Q: What does rev-vdW-DF2 give for ordered PdTe₀.₂₅Se₀.₂₅S₁.₅ in #1 (remark: doubtful: it relaxed to a cell whose proportions differ from the given one's by over 8%)?
A: The E_mix (ref. Pd₂SeS₃ and Pd₂TeS₃, both Pc) is 3.033 meV atom⁻¹.